When RbCoZrF7 in Cmcm is calculated with r2SCAN meta-GGA, the magnetization M is 0.30 μB/atom.
We ran r2SCAN meta-GGA on a freestanding sheet of SnSb2Te4 (+1.6% biaxial strain in its plane) and found that its calculated Eg is 0.70 eV.